According to r²SCAN, tetragonal GaZnMg6 (I4/mmm) has a modulus of elasticity in shear of 16.5 GPa, a Young's modulus of elasticity of 44.1 GPa, a ν of 0.34, a density ρ of 2.87 g cm⁻³, a B of 44.3 GPa and a universal anisotropy factor AU of 5.3.
At the r²SCAN level, monoclinic Ga3CuTi3 (C2/m) shows a modulus of elasticity in shear of 64.2 GPa, a Young's modulus of elasticity of 164 GPa, a ν of 0.28, a density ρ of 6.43 g cm⁻³, a B of 124 GPa and a universal anisotropy factor AU of 1.0.
According to r²SCAN, hexagonal WZnN2 (P6_3mc) has a modulus of elasticity in shear of 134 GPa, a Young's modulus of elasticity of 344 GPa, a ν of 0.29, a density ρ of 10.9 g cm⁻³, a B of 268 GPa and a universal anisotropy factor AU of 1.4.
According to r2SCAN+rVV10, triclinic C21H28Cl6O3 (P1) has a modulus of elasticity in shear of 6.0 GPa, a Young's modulus of elasticity of 15.4 GPa, a ν of 0.29, a density ρ of 1.58 g cm⁻³, a B of 11.5 GPa and a universal anisotropy factor AU of 2.7.
According to r²SCAN, Ca3MgAg4 (P4/mmm) has a modulus of elasticity in shear of 17.1 GPa, a Young's modulus of elasticity of 45.5 GPa, a ν of 0.33, a density ρ of 5.12 g cm⁻³, a B of 45.4 GPa and a universal anisotropy factor AU of 0.29.
Experimentally, SnAg2BaSe4 (orthorhombic, I222) has a density of 5.88 g/cm³ (X-ray density). At the r2SCAN+rVV10 level, orthorhombic SnAg2BaSe4 (Ama2) shows a modulus of elasticity in shear of 16.5 GPa, a Young's modulus of elasticity of 43.4 GPa, a ν of 0.32, a density ρ of 5.72 g cm⁻³, a B of 38.5 GPa and a universal anisotropy factor AU of 0.25.
According to r²SCAN, tetragonal PtCo2Zr2 (P4/mbm) has a modulus of elasticity in shear of 61.8 GPa, a Young's modulus of elasticity of 165 GPa, a ν of 0.33, a density ρ of 10.4 g cm⁻³, a B of 161 GPa and a universal anisotropy factor AU of 0.32.
According to r²SCAN, tetragonal Cu2ScYAs4 (P4mm) has a modulus of elasticity in shear of 51.3 GPa, a Young's modulus of elasticity of 131 GPa, a ν of 0.28, a density ρ of 6.53 g cm⁻³, a B of 98.3 GPa and a universal anisotropy factor AU of 0.11.
At the r²SCAN level, hexagonal SnAl3IrY3Si (P-6) shows a modulus of elasticity in shear of 69.5 GPa, a Young's modulus of elasticity of 168 GPa, a ν of 0.21, a density ρ of 6.18 g cm⁻³, a B of 96.0 GPa and a universal anisotropy factor AU of 0.38.
According to r²SCAN, monoclinic ThB4O8 (C2/c) has a modulus of elasticity in shear of 120 GPa, a Young's modulus of elasticity of 292 GPa, a ν of 0.21, a density ρ of 5.95 g cm⁻³, a B of 166 GPa and a universal anisotropy factor AU of 0.41.
According to r²SCAN, tetragonal Zn4VTi5 (P4/mmm) has a modulus of elasticity in shear of 56.8 GPa, a Young's modulus of elasticity of 148 GPa, a ν of 0.30, a density ρ of 5.95 g cm⁻³, a B of 124 GPa and a universal anisotropy factor AU of 2.8.
According to r2SCAN+rVV10, triclinic SmB7O16H8 (P-1) has a modulus of elasticity in shear of 24.1 GPa, a Young's modulus of elasticity of 60.5 GPa, a ν of 0.26, a density ρ of 2.85 g cm⁻³, a B of 33.6 GPa and a universal anisotropy factor AU of 3.9.